Computed values

Compound; Symmetry; System; Functional; Remark; Result
PdAl; P213; Al vacancy; r2SCAN + dilute-defect thermodynamics with r2SCAN vibrations; this method missed its lab check on diffusion in compounds; "log10 of the equilibrium defect site fraction (per lattice site) at 400 °C, on-stoichiometry -12.8; log10 of the equilibrium defect concentration per lattice site at 400 °C with 0.2 at.% excess Al -16.9; log10 of the equilibrium defect concentration per lattice site at 400 °C with 0.2 at.% excess Pd -8.7"
hexagonal Ti5Si3; #193; interstitial Si (Si_{i}), in an open site, not as a dumbbell, lowest such form found; PBEsol + dilute-defect thermodynamics with r2SCAN vibrations; not checked against measurements; "log10 of the equilibrium defect site fraction (per lattice site) at 400 °C, on-stoichiometry -10.5; log10 of the equilibrium defect concentration per lattice site at 400 °C with 0.2 at.% excess Si -2.5; log10 of the equilibrium defect concentration per lattice site at 400 °C with 0.2 at.% excess Ti -15.5"
cubic Mo3Si; #223; vacancy on the Mo sublattice (VMo); RPBE + dilute-defect thermodynamics with r2SCAN vibrations; the same calculation in r2SCAN missed its lab check on diffusion in compounds; "log10 of the equilibrium defect site fraction (per lattice site) at 400 °C, on-stoichiometry -13.0; log10 of the equilibrium defect concentration per lattice site at 400 °C with 0.2 at.% excess Mo -15.1; log10 of the equilibrium defect concentration per lattice site at 400 °C with 0.2 at.% excess Si -10.9"
trigonal Pd2Al3; #164; interstitial Al (Al_{i}), in an open site, not as a dumbbell, lowest such form found; r2SCAN + dilute-defect thermodynamics with r2SCAN vibrations; not checked against measurements; "log10 of the equilibrium defect site fraction (per lattice site) at 400 °C, on-stoichiometry -4.0; log10 of the equilibrium defect concentration per lattice site at 400 °C with 0.2 at.% excess Al -3.3; log10 of the equilibrium defect concentration per lattice site at 400 °C with 0.2 at.% excess Pd -5.0"